Simulation summary

beta-silicon nitride (space group P6_3/m), antisite Si on the N sublattice (Si_{N}), lowest formation energy configuration for each q
functional: DD-r²SCAN
remark: the supercell may bias an open shell's anisotropy; not checked against measurements
gradient of formation energy against tensile biaxial strain, (001) plane, charge +2, p-type limit (E_F at VBM): -654 meV/%
strain derivative of the defect formation energy for uniaxial stress along [100] (tensile strain positive), charge state +2, E_F at the VBM, minimum over defect orientations: -241 meV/%
maximum strain derivative of the defect formation energy over orientations, uniaxial tension along [100], charge state +2, Fermi level at the VBM: -150 meV/%

InGaZnO4 (IGZO) (space group P2/m), Al atom occupying a Ga lattice site paired with F at an interstitial site (Al_{Ga}–F_{i}), cation-ordered cell, minimum-energy defect configuration for every charge state
functional: HSE06
remark: the supercell may bias an open shell's anisotropy; not checked against measurements
formation energy sensitivity to equibiaxial tensile strain in the (001) plane for the defect with charge 0, ∂E_form/∂ε: -192 meV/%
∂E_form/∂ε for [100] uniaxial loading with free lateral relaxation, tensile strain positive, charge 0: -56 meV/%

MgO (magnesium oxide), Mn atom occupying a Mg lattice site (Mn_{Mg}), lowest formation energy configuration for each q
functional: r2SCAN
remark: the supercell may bias an open shell's anisotropy; not checked against measurements
minimum dE_f/dε over defect orientations for biaxial tensile strain in the (001) plane, q = +1, E_F at the VBM: -42 meV/%
largest (most positive) strain derivative of the formation energy among defect orientations, (001) biaxial tension, charge state +1, Fermi level at the valence band maximum: 50 meV/%
strain derivative of the defect formation energy for uniaxial stress along [110] (tensile strain positive), charge state +1, E_F at the VBM, minimum over defect orientations: -20 meV/%
maximum strain derivative of the defect formation energy over orientations, uniaxial tension along [110], charge state +1, Fermi level at the VBM: 24 meV/%

beta-gallium oxide, C atom occupying an O lattice site (C_{O}), lowest formation energy configuration for each q
functional: HSE06
remark: not checked against measurements
gradient of formation energy against tensile biaxial strain, (001) plane, charge +4, p-type limit (E_F at VBM): -148 meV/%
linear coefficient of E_f(ε) for uniaxial stress in the [100] direction, ε > 0 in tension, charge state +4, ε_F at the VBM: -51 meV/%

α-alumina (space group R-3c), Be atom occupying an Al lattice site (Be_{Al}), lowest formation energy configuration for each q
functional: HSE06
remark: the supercell may bias an open shell's anisotropy; not checked against measurements
formation energy sensitivity to equibiaxial tensile strain in the (001) plane for the defect with charge 0, ∂E_form/∂ε: 56 meV/%
strain sensitivity of the defect formation energy under [100] uniaxial tensile stress, signed minimum over orientations (q = 0): 10 meV/%
strain derivative of the defect formation energy for uniaxial stress along [100] (tensile strain positive), charge state 0, maximum over defect orientations: 28 meV/%

tetragonal germanium dioxide, N atom occupying an O lattice site (N_{O}), lowest formation energy configuration for each q
functional: DD-r²SCAN
remark: the supercell may bias an open shell's anisotropy; not checked against measurements
formation energy sensitivity to equibiaxial tensile strain in the (001) plane for the defect with charge 0, ∂E_form/∂ε: -41 meV/%
∂E_form/∂ε for [100] uniaxial loading with free lateral relaxation, tensile strain positive, charge 0: -11 meV/%

ferroelectric orthorhombic hafnium oxide, Si atom occupying a Hf lattice site (Si_{Hf}), lowest formation energy configuration for each q
functional: HSE06
remark: the supercell may bias an open shell's anisotropy; not checked against measurements
gradient of formation energy against tensile biaxial strain, (001) plane, charge +1, p-type limit (E_F at VBM): 26 meV/%
linear coefficient of E_f(ε) for uniaxial stress in the [100] direction, ε > 0 in tension, charge state +1, ε_F at the VBM: -66 meV/%

monoclinic zirconia (space group P2_1/c), Cl atom occupying an O lattice site paired with a vacant O site (Cl_{O}–Va_{O}), lowest formation energy configuration for each q
functional: HSE06
remark: the supercell may bias an open shell's anisotropy; not checked against measurements
gradient of formation energy against tensile biaxial strain, (001) plane, charge +2, p-type limit (E_F at VBM): -139 meV/%
linear coefficient of E_f(ε) for uniaxial stress in the [100] direction, ε > 0 in tension, charge state +2, ε_F at the VBM: 27 meV/%

α-quartz silica (space group P3_221), Cr atom occupying a Si lattice site (Cr_{Si}), lowest formation energy configuration for each q
functional: r2SCAN
remark: the supercell may bias an open shell's anisotropy; not checked against measurements
gradient of formation energy against tensile biaxial strain, (001) plane, charge -1, p-type limit (E_F at VBM): -84 meV/%
strain derivative of the defect formation energy for uniaxial stress along [100] (tensile strain positive), charge state -1, E_F at the VBM, minimum over defect orientations: -51 meV/%
maximum strain derivative of the defect formation energy over orientations, uniaxial tension along [100], charge state -1, Fermi level at the VBM: -2 meV/%

cubic indium oxide, Co atom occupying an In lattice site (Co_{In}), lowest formation energy configuration for each q
functional: HSE06
remark: the supercell may bias an open shell's anisotropy; not checked against measurements
minimum dE_f/dε over defect orientations for biaxial tensile strain in the (001) plane, charge state 0: 79 meV/%
biaxial strain coefficient of the defect formation energy ((001) plane, tensile positive), highest value over all orientations, charge state 0: 93 meV/%
strain sensitivity of the defect formation energy under [110] uniaxial tensile stress, signed minimum over orientations (q = 0): 19 meV/%
strain derivative of the defect formation energy for uniaxial stress along [110] (tensile strain positive), charge state 0, maximum over defect orientations: 41 meV/%

ordered Hf0.5Zr0.5O2 (space group Pc), Ag atom occupying a Hf lattice site (Ag_{Hf}), ordered alloy, ground-state structure in each charge state
functional: r2SCAN
remark: the supercell may bias an open shell's anisotropy; not checked against measurements
gradient of formation energy against tensile biaxial strain, (001) plane, charge -2, p-type limit (E_F at VBM): -57 meV/%
linear coefficient of E_f(ε) for uniaxial stress in the [100] direction, ε > 0 in tension, charge state -2, ε_F at the VBM: 8 meV/%

cubic yttrium oxide, O self-interstitial paired with the O self-interstitial (O_{i}–O_{i}), lowest formation energy configuration for each q
functional: DD-r²SCAN
remark: the pair may not be bound; the supercell may bias an open shell's anisotropy; not checked against measurements
minimum dE_f/dε over defect orientations for biaxial tensile strain in the (001) plane, q = +2, E_F at the VBM: -215 meV/%
largest (most positive) strain derivative of the formation energy among defect orientations, (001) biaxial tension, charge state +2, Fermi level at the valence band maximum: -155 meV/%
strain derivative of the defect formation energy for uniaxial stress along [110] (tensile strain positive), charge state +2, E_F at the VBM, minimum over defect orientations: -152 meV/%
maximum strain derivative of the defect formation energy over orientations, uniaxial tension along [110], charge state +2, Fermi level at the VBM: -20 meV/%

Si2N2O (space group Cmc21), Zn on Si's site, in its lowest form at each charge
functional: DD-r²SCAN
remark: the supercell may bias an open shell's anisotropy; not checked against measurements
gradient of formation energy against tensile biaxial strain, (001) plane, charge -1, p-type limit (E_F at VBM): -181 meV/%
linear coefficient of E_f(ε) for uniaxial stress in the [100] direction, ε > 0 in tension, charge state -1, ε_F at the VBM: -109 meV/%